Computed values

Crystal  Space group  Case  Functional  Remark  Result
In2Ga2Se3Te  No. 156  -4.5% biaxial strain parallel to (0001), zero out-of-plane strain  PET-OMat-S+D3(BJ) (machine-learned potential)  -  elastic strain energy 33.27 meV per atom; average in-plane normal stress (+ tensile, − compressive) -4.531 GPa
GaBP2  R3m  -2% biaxial strain in the (0001) plane  PET-OMAD-S (machine-learned potential)  -  elastic strain energy 8.779 meV per atom; average in-plane normal stress (+ tensile, − compressive) -4.752 GPa
lanthanum yttrium oxide  No. 156  -0.75% axial strain in the [0001] direction  SCAN  -  elastic strain energy 0.363 meV per atom; σ_uniaxial (tensile > 0) -0.801 GPa
Al5GaP6  No. 157  biaxial ε∥ = +1.6%, (0001) plane  r2SCAN+D3(BJ)-ATM  -  elastic strain energy 6.633 meV per atom; average in-plane normal stress (+ tensile, − compressive) 3.192 GPa
Ga2NP  No. 156  biaxial ε∥ = +1.5%, (0001) plane  r2SCAN+rVV10  doubtful: it includes the strain energy of another functional's geometry  elastic strain energy 14.72 meV per atom
In4NPAs2  Pm  +2.4% uniaxial strain along [010], other dimensions held  PBEsol+D3  -  elastic strain energy 4.650 meV per atom; σ_uniaxial (tensile > 0) 2.541 GPa
CoAuC2Se2  No. 7  biaxial ε∥ = -1.5%, (001) plane  DFT (PBE)  -  elastic strain energy 4.775 meV per atom; average in-plane normal stress (+ tensile, − compressive) -3.966 GPa
SnSiGe2  No. 115  +1.2% axial strain in the [001] direction  DFT (PBE)  -  elastic strain energy 0.759 meV per atom; σ_uniaxial (tensile > 0) 0.866 GPa
Ta2VN3  P-6  +1.6% uniaxial strain along [1-100], other dimensions held  PET-OMAD-S (machine-learned potential)  -  elastic strain energy 4.222 meV per atom; σ_uniaxial (tensile > 0) 7.699 GPa
indium(III) telluride  -  2D slab, under an in-plane biaxial strain of +2%  SevenNet-l3i5 (machine-learned potential)  -  elastic strain energy 4.196 meV per atom; average in-plane stress (tensile positive) 1.020 N/m
Cd2SnSiO6  No. 146  biaxial ε∥ = -1.2%, (10-10) plane  DFT (PBEsol)  -  elastic strain energy 2.824 meV per atom; average in-plane normal stress (+ tensile, − compressive) -2.993 GPa
AuAlSe2  -  2D slab, under an in-plane biaxial strain of +1.5%  MACE-MPA-0 (machine-learned potential)  doubtful: it relaxed to a cell whose proportions differ from the given one's by over 8%  elastic strain energy 2.801 meV per atom; average in-plane stress (tensile positive) 0.636 N/m